| Crystal | Space group | Functional | Remark | Formation energy per atom [eV/atom] |
|---|---|---|---|---|
| CuMn2C | R-3m, rhombohedral | RPA@PBEsol | doubtful: it includes the strain energy of another functional's geometry | 0.07 |